DFT results

| Compound | Symmetry | System | Theory | Electronic density of states near the Fermi level (within about 0.4 eV) [states/eV per atom] |
|---|---|---|---|---|
| Ni3IrSe8 | - | v(Se)× center (next to 3 Ni) in a sheet, 36-atom cell | r²SCAN+SOC | 0.444 |
| YRh2Sn | P63/mmc | neutral Sn vacancy, 32-atom cell | HSE06 hybrid DFT | 0.502 |